DFT results

Crystal  Space group  System  Method  Remark  Result
Cu2ZrGe2  I4/mmm  -  DFT-r2SCAN  -  density of states within about 0.2 eV of the Fermi level 0.320 states/eV per atom
TaRh2Ga  I4/mmm  -  PBEsol+SOC  -  density of states within about 0.2 eV of the Fermi level 0.399 states/eV per atom; mean Fermi velocity 3.199 10⁵ m/s
GaZnIr2  P4/mmm  same cell size and shape as Ir2ZnAl  DFT-HSE06  -  density of states within about 0.2 eV of the Fermi level 0.180 states/eV per atom; mean Fermi velocity 11.44 10⁵ m/s
AlAuTa  I4mm  -  HSE12s  -  density of states within about 0.2 eV of the Fermi level 0.439 states/eV per atom; mean Fermi velocity 4.756 10⁵ m/s
Au2La4O  I4/mmm  -  DFT-r2SCAN  -  density of states within about 0.2 eV of the Fermi level 0.811 states/eV per atom
In4BNP4  R3m  same cell size and shape as Ga4BNP4  DFT-PBEsol  -  density of states within about 0.2 eV of the Fermi level 0.084 states/eV per atom
GaRhCaSr  R3m  -  DFT-r2SCAN  -  density of states within about 0.2 eV of the Fermi level 0.669 states/eV per atom; mean Fermi velocity 4.683 10⁵ m/s; Drude plasma energy (mean over directions) 4.093 eV; Drude plasma energy (in the basal plane) 4.358 eV; Drude plasma energy (along c) 3.503 eV; resistivity times mean free path, ρλ (mean over directions) 16.34 10⁻¹⁶ Ω m²
Ga2Zn2Pt2Mg  R-3m  -  DFT-r2SCAN  -  density of states within about 0.2 eV of the Fermi level 0.221 states/eV per atom
MoWTaHf  Pm  same cell size and shape as TiTaWMo  TM  -  density of states within about 0.2 eV of the Fermi level 0.915 states/eV per atom; mean Fermi velocity 4.597 10⁵ m/s
Zr2HfLu  Cmmm  same cell size and shape as ScHfZr2  WC  -  density of states within about 0.2 eV of the Fermi level 1.332 states/eV per atom; mean Fermi velocity 4.145 10⁵ m/s
NiPdIn2  P4/mmm  -  DFT-HSE06  -  density of states within about 0.2 eV of the Fermi level 0.326 states/eV per atom; mean Fermi velocity 9.525 10⁵ m/s
Sn2AgCdSr  I-4m2  -  DFT-r2SCAN  -  density of states within about 0.2 eV of the Fermi level 0.211 states/eV per atom; Drude plasma energy (mean over directions) 4.298 eV; Drude plasma energy (in the basal plane) 4.541 eV; Drude plasma energy (along c) 3.767 eV; resistivity times mean free path, ρλ (mean over directions) 25.62 10⁻¹⁶ Ω m²; resistivity times mean free path, ρλ (in the basal plane) 23.50 10⁻¹⁶ Ω m²
Cu2SrGeP  I4mm  -  DFT-r2SCAN  -  density of states within about 0.2 eV of the Fermi level 0.233 states/eV per atom; Drude plasma energy (mean over directions) 4.537 eV; Drude plasma energy (in the basal plane) 4.797 eV; Drude plasma energy (along c) 3.964 eV; resistivity times mean free path, ρλ (mean over directions) 18.73 10⁻¹⁶ Ω m²; resistivity times mean free path, ρλ (in the basal plane) 17.32 10⁻¹⁶ Ω m²
PtPd2  P-3m1  -  r2SCAN+rVV10  -  density of states within about 0.2 eV of the Fermi level 1.875 states/eV per atom; mean Fermi velocity 3.088 10⁵ m/s
Ag3Pd5  Cmmm  ε_[010] = -0.8%, uniaxial  DFT-r2SCAN  -  density of states within about 0.2 eV of the Fermi level 0.749 states/eV per atom; energy relative to the unstrained cell 0.263 meV/atom; uniaxial stress, positive in tension -0.553 GPa
Mn3Ni  Pm-3m  -  DFT-r2SCAN  doubtful: a missing or small moment may come from starting with too little spin, or none  density of states within about 0.2 eV of the Fermi level 1.206 states/eV per atom